Crystal; Symmetry; Theory; Result
ordered Ge0.75Sn0.25; P3m1, #156; PBEsol; formation energy 0.05 eV/atom
V5CrRu10B4; P4/m, #83; PBE; largest spin moment on one atom 1.200 μB